## tetragonal AgLaOS (001) grown on cubic Ge (100)
r2SCAN+rVV10 with HSE06 band edges results
valence band lineup (AgLaOS measured from Ge): -1.25 eV
conduction band lineup (AgLaOS measured from Ge): 0.476 eV

## a-SiO2/a-HfO2 interface with BaO_x interlayer
r2SCAN results
remark: a learned potential made the glass
threshold voltage shift: -1.33 V
increase in stack thickness: 3.11 Å

## Ta/SiGe (001) Schottky junction
r2SCAN results
interfacial energy: 0.365 J/m^2

## rhombohedral Bi (01-12) on cubic LaS (100)
r2SCAN+rVV10 results
ideal work of separation (W_sep): 1.08 J/m^2
shortest interatomic distance across the interface: 3.30 Å
interfacial contact potential: 2.13 eV

## fcc Al (100) on chalcopyrite MgGeP2 (110)
r2SCAN+rVV10 results
shortest interatomic distance across the interface: 2.34 Å
interface dipole barrier: -0.0867 eV

## hexagonal BeO (11-20) on hexagonal CaAgAs (10-10)
r2SCAN+rVV10 results
ideal work of separation (W_sep): 0.563 J/m^2
shortest interatomic distance across the interface: 2.38 Å
interface dipole barrier: -0.211 eV

## Cu (111) on monoclinic tungsten trioxide-structured WO3 (001)
r2SCAN+rVV10 results
remark: this method failed a lab check: a work of adhesion's change between two substrates
separation work: 0.780 J/m^2
adhesion work (no more than twice the surface energy of the metal): 0.779 J/m^2
contact angle: 125 °

## I4/mmm Ba2ZnN2(001) on C2/m Ga2O3(100)
r2SCAN+rVV10 with HSE06 band edges results
valence band lineup (Ba2ZnN2 measured from Ga2O3): 3.62 eV
conduction band lineup (Ba2ZnN2 measured from Ga2O3): 0.638 eV

## I4/mcm V5Si3(100) on Fm-3m TiN(100)
r2SCAN+rVV10 results
ideal work of separation (W_sep): 2.73 J/m^2
shortest interatomic distance across the interface: 1.98 Å
interfacial contact potential: 0.904 eV

## tetragonal CuAl2 (101) on monoclinic Pt5Se4 (001)
r2SCAN+rVV10 results
ideal work of separation (W_sep): 1.82 J/m^2
shortest interatomic distance across the interface: 2.35 Å
interfacial contact potential: -0.729 eV

## TiO2 (100) [P42/mnm] covered by hexagonal NbSe2 (0001)
r2SCAN+rVV10 with HSE06 band edges results
remark: this method failed a lab check: a barrier's change between two metals on one substrate
n-type Schottky barrier height: 0.826 eV
p-type Schottky barrier height: 2.55 eV

## tetragonal BaWO4 (001) on tetragonal AlInAs2 (001) [zincblende (100)]
r2SCAN+rVV10 results
ideal work of separation (W_sep): 0.769 J/m^2
shortest interatomic distance across the interface: 2.39 Å
interface dipole barrier: -0.992 eV

## tetragonal ZnF2 (101) on wurtzite-derived Mg2PN3 (100)
r2SCAN+rVV10 results
ideal work of separation (W_sep): 2.10 J/m^2
shortest interatomic distance across the interface: 1.88 Å
interface dipole barrier: 2.63 eV

## rhombohedral RbSmSe2 (0001) on hexagonal WSe2 (0001)
r2SCAN+rVV10 results
ideal work of separation (W_sep): 0.211 J/m^2
shortest interatomic distance across the interface: 3.44 Å
interface dipole barrier: -1.81 eV

## monoclinic TaAs2 (20-1) on cubic ZrC (100)
r2SCAN+rVV10 results
ideal work of separation (W_sep): 1.40 J/m^2
shortest interatomic distance across the interface: 2.11 Å
interfacial contact potential: 1.33 eV

## SrAs2O6 (space group P-31m)
r2SCAN results
cell volume per atom: 12.5 Å^3/atom